DFT results

DFT-HSE06 gives W3Mo (Fm-3m) (remark: doubtful) a DOS near EF (about ±0.2 eV) of 0.379 states/eV per atom. GAM predicts that HfTi2 (P-62m) (on the lattice of HfZr2) has a DOS near EF (about ±0.2 eV) of 1.340 states/eV per atom. DFT-HSE06 predicts that TaV3CN (Imm2) has a DOS near EF (about ±0.2 eV) of 0.511 states/eV per atom. LAK predicts that tetragonal Ga2AlPBi2 (I-4m2) has a DOS near EF (about ±0.2 eV) of 0.012 states/eV per atom. rVV10 gives cubic Ti2TaSn (Fm-3m) a DOS near EF (about ±0.2 eV) of 0.849 states/eV per atom and an average band velocity magnitude at EF of 2.973 10⁵ m/s. DFT-HSE06 gives hexagonal Sc3Zn4Si2 (P-62m) a DOS near EF (about ±0.2 eV) of 0.284 states/eV per atom. r2SCAN+D3(BJ) predicts that delta-AuSn (P63/mmc) ((0001) biaxial strain, ε = +2.4%) has a DOS near EF (about ±0.2 eV) of 0.318 states/eV per atom, an average band velocity magnitude at EF of 12.00 10⁵ m/s and a mean biaxial stress (tension positive) of 3.825 GPa. DFT-PBEsol gives YZrAl (P4/nmm) a DOS near EF (about ±0.2 eV) of 1.079 states/eV per atom, a VRH shear modulus G of 24.30 GPa, a polycrystalline Young's modulus (Hill) of 65.44 GPa, a C11 of 88.54 GPa, a C12 of 68.24 GPa and a C13 of 55.72 GPa. DFT-HSE06 gives tetragonal TiNb2Ga (P42/mmc) a DOS near EF (about ±0.2 eV) of 0.867 states/eV per atom. DFT-PBEsol predicts that tetragonal TaSi (I41md) has a DOS near EF (about ±0.2 eV) of 0.827 states/eV per atom and an average band velocity magnitude at EF of 2.466 10⁵ m/s. DFT-r2SCAN predicts that orthorhombic LaTi2CoIr (Cmcm) has a DOS near EF (about ±0.2 eV) of 0.907 states/eV per atom. r2SCAN+SOC predicts that tetragonal Co2HfGa (P4/mmm) has a DOS near EF (about ±0.2 eV) of 0.611 states/eV per atom.